Formula & Symmetry & Case & Method & Remark & ¹⁹F principal hyperfine coupling constant (smallest in magnitude) [MHz] & Principal fluorine-19 hyperfine coupling of intermediate magnitude [MHz] & ¹⁹F hyperfine A-tensor eigenvalue with the largest absolute value [MHz] & Core-polarization contribution to the isotropic ¹⁹F hyperfine constant [MHz] \\
\hline
α-quartz SiO2 & P3221 & interstitial F, charge 0, spin 1/2, about C1 symmetry, nucleus: F with 1 Si at 1.62 Å, part of the defect, 3.64 Å from the atom with the most spin & HSE06 & in a test radical the isotropic part was over 25% off the all-electron value & -6.77 & -9.78 & 14.5 & -5.06 \\
baddeleyite-type HfO2 & - & substitutional Al impurity at the Hf site paired with a substitutional F impurity at the O site, charge +1, spin 1/2, on the O site with 3 Hf at a mean 2.08 Å, about C1 symmetry, nucleus: F with 2 Hf at 2.21 Å and 1 Al at 2.35 Å, part of the defect, 2.63 Å from the atom with the most spin & HSE06 & a lower, rearranged state exists; in a test radical the isotropic part was over 25% off the all-electron value & -10.8 & -10.9 & 19.5 & -4.87 \\